First-principles data

Compound  System  Theory  Remark  Result
InGaZnO4 in the amorphous state  O atom (neighbours Zn at 1.89 Å (which has 4 O), Zn at 1.94 Å (4 O), Ga at 2.01 Å (5 O), In at 2.34 Å (6 O)), no defects, quench #2, broadening = 1 eV, energy calibrated to expt. ZnO peak  r2SCAN with a full core hole  not checked against measurements; a learned potential made the glass  cross section at the 1st of 3 maxima in the O K-edge NEXAFS spectrum 1.23 Mb; X-ray absorption cross-section σ at the 2nd of 3 O K-edge peaks 0.73 Mb; photoabsorption cross-section σ at the 3rd of 3 O K-edge peaks 0.53 Mb
amorphous indium gallium zinc oxide with an atomic ratio of In:Ga:Zn = 4:1:1  O atom (neighbours In at 2.06 Å (which has 6 O), In at 2.08 Å (6 O), In at 2.11 Å (6 O)), no defects, quench #3, broadening = 1 eV, energy calibrated to expt. ZnO peak  r2SCAN with a full core hole  not checked against measurements; a learned potential made the glass  cross section at the 1st of 2 maxima in the O K-edge NEXAFS spectrum 0.73 Mb; X-ray absorption cross-section σ at the 2nd of 2 O K-edge peaks 0.89 Mb